compound & case & functional & remark & result \\
\hline
the gas-phase insertion SiH3N(CH3)2 + GeH2 → CH3N(CH3)SiH2GeH3 & - & PBE0-D3(BJ)//ωB97X-D3(BJ) & - & enthalpy of reaction at 298 K -188.7 kJ mol⁻¹ \\
gas-phase proton-transfer reaction Rh(NH$_{2}$)$_{2}$Cl + NH$_{3}$ → Rh(NH$_{2}$)$_{3}$ + HCl & - & ωB97M-V//ωB97X-D3(BJ) & this method missed its lab check on transition metals' reaction enthalpies & enthalpy of reaction at 298 K 54.7 kJ mol⁻¹; ΔG$_{rxn}$ (100 °C, 1 bar) 61.7 kJ mol⁻¹; ΔG$_{rxn}$ (200 °C, 1 bar) 63.1 kJ mol⁻¹; ΔG$_{rxn}$ (300 °C, 1 bar) 64.3 kJ mol⁻¹; ΔG$_{rxn}$ (400 °C, 1 bar) 65.3 kJ mol⁻¹ \\
the gas-phase protolysis TaBr4I + HI → TaBr3I2 + HBr & - & PBE0-D3(BJ)//ωB97X-D3(BJ) & the same calculation in ωB97M-V missed its lab check on transition metals' reaction enthalpies & enthalpy of reaction at 298 K 8.8 kJ mol⁻¹ \\
the gas-phase protolysis Pt(CH3)Cl(CO)2 + HCl → PtCl2(CO)2 + CH4 & - & PW6B95-D3(BJ)//ωB97X-D3(BJ) & the same calculation in ωB97M-V missed its lab check on transition metals' reaction enthalpies & enthalpy of reaction at 298 K -70.7 kJ mol⁻¹ \\
gas-phase reaction of (η5-C5H5)Rh(CO)2 with HBr to form RhBr(CO)$_{2}$ and C5H6 & - & PBE0-D3(BJ)//ωB97X-D3(BJ) & the same calculation in ωB97M-V missed its lab check on transition metals' reaction enthalpies & enthalpy of reaction at 298 K 78.1 kJ mol⁻¹ \\
the gas-phase protolysis IrCl3 + N2H4 → Ir(NH2NH)Cl2 + HCl & - & CCSD(T)//ωB97X-D3(BJ) & the same calculation in ωB97M-V missed its lab check on transition metals' reaction enthalpies; strong spin-orbit coupling is left out & enthalpy of reaction at 298 K -89.8 kJ mol⁻¹ \\
gas-phase ligand exchange via proton transfer AlF$_{3}$ + (CH$_{3}$)$_{3}$CNH$_{2}$ → Al((CH$_{3}$)$_{3}$CNH)F$_{2}$ + HF & - & PBE0-D3(BJ)//ωB97X-D3(BJ) & - & enthalpy of reaction at 298 K 72.4 kJ mol⁻¹ \\
the gas-phase ligand exchange Ti(CH3)Cl3 + Zn(C2H5)2 → Ti(C2H5)Cl3 + Zn(C2H5)(CH3) & - & PBE0-D3(BJ)//ωB97X-D3(BJ) & not checked against measurements & enthalpy of reaction at 298 K -17.3 kJ mol⁻¹ \\
abstraction reaction SiH(CH$_{3}$)$_{3}$ + NH$_{2}$ → Si(CH$_{3}$)$_{3}$ + NH$_{3}$ in the gas phase & - & r²SCAN-D4//ωB97X-D3(BJ) & - & enthalpy of reaction at 298 K -53.0 kJ mol⁻¹ \\
gas-phase proton-transfer reaction BBr(OH)$_{2}$ + H$_{2}$O → B(OH)$_{3}$ + HBr & - & r²SCAN-D4//ωB97X-D3(BJ) & - & enthalpy of reaction at 298 K -50.3 kJ mol⁻¹ \\
gas-phase ligand exchange SiH2I2 + Al(N(CH3)2)3 → SiH2IN(CH3)2 + Al(N(CH3)2)2I & - & PW6B95-D3(BJ)//ωB97X-D3(BJ) & not checked against measurements & enthalpy of reaction at 298 K -61.9 kJ mol⁻¹ \\
the gas-phase protolysis HfCl4 + CH3C(O)OH → Hf(CH3C(O)O)Cl3 + HCl & - & CCSD(T)//ωB97X-D3(BJ) & the same calculation in ωB97M-V missed its lab check on transition metals' reaction enthalpies & enthalpy of reaction at 298 K -24.7 kJ mol⁻¹ \\
gas-phase ligand exchange WH2Cp2 + Al(C2H5)3 → WH(C2H5)Cp2 + AlH(C2H5)2 & - & PBE0-D3(BJ)//ωB97X-D3(BJ) & not checked against measurements & enthalpy of reaction at 298 K 66.1 kJ mol⁻¹ \\
abstraction reaction In(CH$_{3}$)$_{3}$ + NH$_{2}$ → In(CH$_{2}$)(CH$_{3}$)$_{2}$ + NH$_{3}$ in the gas phase & - & r²SCAN-D4//ωB97X-D3(BJ) & - & enthalpy of reaction at 298 K -28.5 kJ mol⁻¹ \\
gas-phase ligand exchange via proton transfer ZrF$_{4}$ + HN(CH$_{3}$)$_{2}$ → Zr(N(CH$_{3}$)$_{2}$)F$_{3}$ + HF & - & PW6B95-D3(BJ)//ωB97X-D3(BJ) & the same calculation in ωB97M-V missed its lab check on transition metals' reaction enthalpies & enthalpy of reaction at 298 K 98.2 kJ mol⁻¹ \\
gas-phase silyl group transfer between ScBr$_{3}$ and SiHCl$_{3}$ producing Sc(SiCl$_{3}$)Br$_{2}$ and HBr & - & PW6B95-D3(BJ)//ωB97X-D3(BJ) & not checked against measurements; an atom bridges the metal and another atom in the product & enthalpy of reaction at 298 K 141.0 kJ mol⁻¹ \\
the gas-phase protolysis IrCl3 + HN(CH3)2 → Ir(N(CH3)2)Cl2 + HCl & - & CCSD(T)//ωB97X-D3(BJ) & the same calculation in ωB97M-V missed its lab check on transition metals' reaction enthalpies; strong spin-orbit coupling is left out & enthalpy of reaction at 298 K -95.0 kJ mol⁻¹ \\
gas-phase ligand exchange between TaCl$_{5}$ and Ga(CH$_{3}$)$_{3}$ to form Ta(CH$_{3}$)Cl$_{4}$ and Ga(CH$_{3}$)$_{2}$Cl & - & r²SCAN-D4//ωB97X-D3(BJ) & not checked against measurements & enthalpy of reaction at 298 K -18.9 kJ mol⁻¹ \\
Co(acac)2(g) + O(g) → Co(CH$_{3}$C(O)CHC(CH$_{2}$)O)(acac)(g) + OH(g) & acac: acetylacetonate & ωB97M-V//ωB97X-D3(BJ) & this method missed its lab check on transition metals' reaction enthalpies & enthalpy of reaction at 298 K -35.7 kJ mol⁻¹; ΔG$_{rxn}$ (100 °C, 1 bar) -45.8 kJ mol⁻¹; ΔG$_{rxn}$ (200 °C, 1 bar) -49.0 kJ mol⁻¹; ΔG$_{rxn}$ (300 °C, 1 bar) -52.3 kJ mol⁻¹; ΔG$_{rxn}$ (400 °C, 1 bar) -55.8 kJ mol⁻¹ \\
gas-phase ligand exchange between PtHF$_{5}$ and SiH$_{4}$ to form PtH$_{2}$F$_{4}$ and SiH$_{3}$F & - & r²SCAN-D4//ωB97X-D3(BJ) & not checked against measurements; a species has a lower, rearranged form; strong spin-orbit coupling is left out & enthalpy of reaction at 298 K -472.4 kJ mol⁻¹ \\
gas-phase protolysis Rh(EtCp)(chd) + PH3 → Rh(PH2)(chd) + EtCpH & EtCpH: 1-ethylcyclopentadiene, chd: 1,3-cyclohexadiene & PW6B95-D3(BJ)//ωB97X-D3(BJ) & the same calculation in ωB97M-V missed its lab check on transition metals' reaction enthalpies & enthalpy of reaction at 298 K 171.8 kJ mol⁻¹ \\
gas-phase proton-transfer reaction SiHCl$_{3}$ + CH$_{3}$SH → SiHCl$_{2}$SCH$_{3}$ + HCl & - & PW6B95-D3(BJ)//ωB97X-D3(BJ) & - & enthalpy of reaction at 298 K 27.9 kJ mol⁻¹ \\
gas-phase proton-transfer reaction GaFI$_{2}$ + HI → GaI$_{3}$ + HF & - & CCSD(T)//ωB97X-D3(BJ) & - & enthalpy of reaction at 298 K -46.0 kJ mol⁻¹ \\
gas-phase abstraction Si(CH3)3(N(CH3)2) + F → Si(CH3)3(N(CH2)(CH3)) + HF & - & PBE0-D3(BJ)//ωB97X-D3(BJ) & - & enthalpy of reaction at 298 K -184.3 kJ mol⁻¹ \\